DFT results

r2SCAN gives SiGe₃O₈ in C2/m, No. 12 a lowest zone-center optical phonon frequency (negative if imaginary) of 183.2 cm⁻¹, an average κ_L at room temperature of 35.99 W m⁻¹ K⁻¹ and a directionally averaged lattice thermal conductivity at room temperature without isotope scattering of 37.61 W m⁻¹ K⁻¹.

r2SCAN gives AgAu₃Br₃I in Cm, No. 8 (remark: doubtful) a hole effective mass (harmonic mean over directions) of 1.804 m_e.

r2SCAN predicts that In₃GaN₃Sb in Pm, No. 6 has a density of electronic states g(E) within roughly 0.2 eV on either side of the Fermi level of 0.176 states/eV per atom.

LDA gives MgAgCl₃ in R3̄, No. 148 a Hill shear modulus of 9.55 GPa, a Young's modulus (Voigt–Reuss–Hill average) of 26.98 GPa, an elastic constant C11 of 80.74 GPa, an elastic constant C12 of 50.16 GPa and an elastic constant C13 of 40.66 GPa.

LDA gives AgGaSn₂ in P4/mmm, No. 123 a volume per atom of 21.0 Å^3/atom.

GAM predicts that Ca3Cd2Sb4 in C2/m has a formation energy from the elements of -0.33 eV per atom.

r2SCAN predicts that Ba₂Mn₄PbGe₃ in Amm2, No. 38 (remark: doubtful: it relaxed to a cell whose proportions differ from the given one's by over 8%; without LO-TO splitting) has a top zone-centre optical mode of 223 cm⁻¹.

SevenNet-l3i5 (machine-learned potential) gives Ta₂CB in P3̄m1, No. 164 a formation energy from the elements of -0.24 eV per atom.